* P42/mnm CoGa3(111) on P-3m1 SrMg2As2(0001): r2SCAN+rVV10 with HSE06 band edges (remark: this method failed a lab check: a barrier's change between two metals on one substrate) Schottky barrier to the conduction band 0.74 eV, Schottky barrier to the valence band 1.11 eV
* RbTbSe2(10-14)/InNbO4(110): r2SCAN+rVV10 with HSE06 band edges (remark: 4f levels left out) barrier height for holes going from RbTbSe2 to InNbO4 3.09 eV, barrier height for electrons going from InNbO4 to RbTbSe2 0.76 eV